DFT results

Q: What does derived from HSE06, and from the study of doping limits (r²SCAN, against HSE06's band edges) give for chalcopyrite CdGeP2 in I-42d?
A: The energy span from the hole-doping limit to the electron-doping limit is 1.74 eV.

Q: What does derived from HSE06, and from the study of doping limits (r²SCAN+rVV10, against HSE06's band edges) give for ordered Mg0.5Cd0.5Te in P-4m2?
A: The energy span from the hole-doping limit to the electron-doping limit is 2.20 eV.

Task: estimate the derived from HSE06, and from the study of doping limits (r²SCAN+rVV10, against HSE06's band edges) result for zinc-blende ZnS in F-43m.
Answer: energy span from the hole-doping limit to the electron-doping limit 3.64 eV

Task: estimate the derived from HSE06, and from the study of doping limits (r²SCAN, against HSE06's band edges) result for ordered inverse spinel Zn2SnO4 in P4_322.
Answer: energy span from the hole-doping limit to the electron-doping limit 2.30 eV

Task: estimate the derived from HSE06, and from the study of doping limits (r²SCAN, against HSE06's band edges) result for cubic perovskite SrSiO3.
Answer: energy span from the hole-doping limit to the electron-doping limit 3.38 eV

Q: What does derived from HSE06, and from the study of doping limits (r²SCAN, against HSE06's band edges) give for BaSr7Ti8O24 in Pm-3m?
A: The energy span from the hole-doping limit to the electron-doping limit is 3.42 eV.

Q: What does derived from HSE06, and from the study of doping limits (r²SCAN+rVV10, against HSE06's band edges) give for chalcopyrite ZnSnAs2?
A: The energy span from the hole-doping limit to the electron-doping limit is 1.33 eV.

Q: What does derived from HSE06, and from the study of doping limits (r²SCAN+rVV10, against HSE06's band edges) give for Cu2CdGeTeSe3 in Cm?
A: The energy span from the hole-doping limit to the electron-doping limit is 0.58 eV.